## Rb2La2PaSe6 [C2/m]
r²SCAN+rVV10 results
ΔE to next VB (same spin): 1.78 eV
energy separation between the spin-up and spin-down valence-band maxima: 1.81 eV

## NaGdGeO4 [Pnma]
r2SCAN meta-GGA results
ΔE to next VB (same spin): 0.00 eV

## Rb2HgAuI6 [C2/m]
r²SCAN+rVV10 results
ΔE to next VB (same spin): 0.94 eV

## Na2MnSnCl6 [R3]
r²SCAN+U+rVV10 results
ΔE to next VB (same spin): 0.16 eV

## HfFeRhAl [F-43m]
r2SCAN meta-GGA results
ΔE to next VB (same spin): 0.00 eV

## Sr3CoRu2O9 [P-3m1]
r²SCAN+U results
ΔE to next VB (same spin): 0.00 eV

## Cu4O(AsO4)2 [Pnma]
r2SCAN meta-GGA results
ΔE to next VB (same spin): 0.00 eV

## CsBaCr3F12 [C2/c]
r²SCAN+U results
ΔE to next VB (same spin): 0.00 eV
energy separation between the spin-up and spin-down valence-band maxima: 0.10 eV

## CrOSe [C2/m]
r2SCAN meta-GGA results
ΔE to next VB (same spin): 0.29 eV

## Al4V2O9 [P-3c1]
r²SCAN+U results
ΔE to next VB (same spin): 0.00 eV

## NaVO2 [C2/m]
r²SCAN+U results
ΔE to next VB (same spin): 0.29 eV

## Fr2(HF2)F2 [P4/mmm]
r2SCAN meta-GGA results
ΔE to next VB (same spin): 0.00 eV